DFT results

- Cd on B's site in free-standing monolayer h-BN: r2SCAN+rVV10 with spin–orbit coupling (remark: such values missed their lab check) transition level above valence band (+1/0) -0.23 eV, transition level relative to the vacuum level (+1/0) -6.27 eV, transition level above valence band (0/-1) 1.89 eV, transition level relative to the vacuum level (0/-1) -4.15 eV
- OH-terminated amorphous InGaZnO4 (6.9 OH nm⁻²), Ga atom (in Cl2Ga; bonded to 2 Cl, and to 2 O of the surface) of reacted GaCl3 (split into Cl2Ga (on O) and Cl (on Zn)), θ = 0.86 nm⁻²: HSE06 ΔSCF on r2SCAN+rVV10 geometries (remark: its lab check passed, but had no case like this; one small patch, and a learned potential made the glass; the surface is metastable, as it has a lower form; other products may be lower) core-level Ga 2p3/2 binding-energy shift (relative to the substrate's own line) 1.72 eV